{"compound": "Al2B3N5", "space_group": "Cm", "system": "Sn substituting for Al (site 1 of 2), 1 in 6", "method": "PBEsol", "lattice parameter a [Å]": 9.099, "cell parameter along the b axis [Å]": 2.777, "c [Å]": 7.004, "avg. dopant–NN distance (4 neighbors) [Å]": 2.032, "relative change in mean atomic volume [%]": 3.287}
{"compound": "α-trisilicon tetranitride", "system": "Ce on the Si site (Ce_Si) (site 2 of 2), 1 in 12", "method": "PET-OMat-S+D3(BJ) (machine-learned potential)", "ΔE_sub [eV]": 2.57}
{"compound": "Mn2Pd3Ni3", "space_group": "P-4m2", "method": "PBE", "lattice parameter a [Å]": 3.750, "c [Å]": 7.575}
{"compound": "MgZnGeO4", "space_group": "No. 74", "method": "PBEsol", "cell volume per atom [Å^3/atom]": 10.3}
{"compound": "FeCoNiPt", "space_group": "Imm2", "method": "PBEsol", "mass per unit volume [g/cm³]": 12.85, "mean NN distance [Å]": 2.510, "lattice parameter a [Å]": 3.565, "cell parameter along the b axis [Å]": 3.641, "c [Å]": 14.67, "Ni–neighbour distance averaged over the 12 closest atoms [Å]": 2.595}
{"compound": "YTaO4", "space_group": "P21", "method": "LDA", "directional harmonic mean hole mass ⟨1/mh*⟩⁻¹ [mₑ]": 1.873}
{"compound": "platinum ditelluride", "system": "P on the Te site (P_Te) in a sheet, 12.5% P", "method": "r2SCAN", "remark": "doubtful", "ionisation energy [eV]": 4.72}
{"compound": "Ni2GeSi (010) surface", "space_group": "No. 26", "system": "16.9 Å film", "method": "LDA", "density of states at the Fermi level [states/eV per atom]": 0.456}